r2SCAN+U run on CrAsO4 (space group I41md) finished: magnetic energy difference ΔE = E_other − E_FM (lowest-energy other order) = -12.4 meV per magnetic atom
r2SCAN+U+rVV10 run on MnWI5 (space group Cmme, No. 67) finished: magnetic energy difference ΔE = E_other − E_FM (lowest-energy other order) = -110 meV per magnetic atom
r2SCAN run on LiCoF4 (space group Cc, No. 9) finished: magnetic energy difference ΔE = E_other − E_FM (lowest-energy other order) = -40 meV per magnetic atom
PBE run on CsFeSiO4 (space group P63) finished: magnetic energy difference ΔE = E_other − E_FM (lowest-energy other order) = -33 meV per magnetic atom
r2SCAN+U run on rubidium ferrite (RbFeO2) (space group Pna21, No. 33) finished: magnetic energy difference ΔE = E_other − E_FM (lowest-energy other order) = -333 meV per magnetic atom
r2SCAN+rVV10 run on CsNaMn2As2 (space group P4mm, No. 99) finished: magnetic energy difference ΔE = E_other − E_FM (lowest-energy other order) = -409 meV per magnetic atom
r2SCAN+rVV10 run on NaMnF4 (space group C2/m, No. 12) (remark: the magnetic order is undecided) finished: magnetic energy difference ΔE = E_other − E_FM (lowest-energy other order) = 0.0 meV per magnetic atom
PBE run on Cs3CuF6 (space group Fm-3m, No. 225) finished: magnetic energy difference ΔE = E_other − E_FM (lowest-energy other order) = -6 meV per magnetic atom